First-principles data

formula & symmetry & case & functional & remark & result \\
\hline
monoclinic HfO2 & P21/c & N on O's site next to interstitial Li, charge +1, spin 1/2, on the O site with 3 Hf at a mean 2.08 Å, about C1 symmetry, nucleus: O with 3 Hf at 2.07 to 2.15 Å and 1 Li at 2.27 Å, 2.67 Å from the atom with the most spin & r²SCAN on HSE06 geometries & this charge is never the stable one & ¹⁷O quadrupolar coupling constant C$_{Q}$ -1.21 MHz; atomic spin population (Voronoi partitioning) 0.042 electrons \\
baddeleyite (ZrO$_{2}$) & - & Ru-for-Zr substitution ($\mathrm{Ru_{Zr}}$), charge -3, spin 1/2, about C1 symmetry, nucleus: O with 2 Zr at 1.92 to 2.00 Å, 2.89 Å from the atom with the most spin & DD-PBE0 on HSE06 geometries & this charge is never the stable one; the sign means little, as η is near 1 & ¹⁷O quadrupolar coupling constant C$_{Q}$ 1.28 MHz \\
sapphire (Al$_{2}$O$_{3}$) & - & Si-for-Al substitution next to a Si-for-Al substitution ($\mathrm{Si_{Al}}$–$\mathrm{Si_{Al}}$), charge +1, spin 1/2, about C1 symmetry, nucleus: O with 1 Si at 1.73 Å and 3 Al at 1.89 to 2.07 Å, 1.73 Å from the atom with the most spin & hybrid DFT (HSE06) & this charge is never the stable one; the sign means little, as η is near 1 & ¹⁷O quadrupolar coupling constant C$_{Q}$ -2.97 MHz; η$_{Q}$ 0.90 \\